## BN, nanosheet
LDA results
ionization potential: 6.09 eV

## BTeCl, nanosheet
PBE results
ionization potential: 5.67 eV

## In2SbF, sheet
PBEsol results
remark: doubtful
ionization potential: 4.28 eV

## WS2, sheet
PBEsol results
ionization potential: 5.74 eV

## InSbSeTe<sub>2</sub>, nanosheet, using the BiSbSeTe<sub>2</sub> cell parameters
TPSS results
ionization potential: 5.13 eV

## PbPS<sub>3</sub>, nanosheet, using the SnPS<sub>3</sub> cell parameters
optB86b-vdW results
ionization potential: 6.24 eV

## MoS<sub>2</sub>, nanosheet
PBE results
ionization potential: 5.94 eV

## BiInSe3, sheet
PBEsol results
remark: doubtful
ionization potential: 5.72 eV

## PdPtS<sub>4</sub>, nanosheet
PBEsol results
ionization potential: 6.29 eV

## Ge<sub>2</sub>SiP<sub>3</sub>, nanosheet, in-plane ε<sub>xx</sub> = ε<sub>yy</sub> = +4.5%
PBE+D3(BJ) results
ionization potential: 5.58 eV

## SnGeS<sub>2</sub>Se<sub>2</sub>, nanosheet, uniaxially strained by +2% along a shortest lattice vector, transverse dimensions unchanged
HSE06@PBE results
ionization potential: 6.51 eV

## SnSSe, nanosheet
HSE06 results
remark: doubtful
ionization potential: 6.83 eV